First-principles data

4H-silicon carbide, (V_Si–F_i) defect complex, 4H polytype, charge -2, spin 1/2, on the quasi-cubic site of Si, about Cs symmetry, nucleus: C with 4 Si at 1.86 to 1.90 Å, 2.86 Å from the atom with the most spin, mean of 2 alike
functional: hybrid DFT (HSE06)
carbon-13 contact hyperfine coupling: 16.8 MHz
dipolar part of the ¹³C hyperfine interaction, (A∥ − A_iso)/2: 3.93 MHz
Voronoi atomic spin population ρ: 0.035 electrons
s-orbital spin population in the atom's PAW sphere: 0.003 electrons
p-projected spin magnetization within the atom's PAW sphere: 0.019 electrons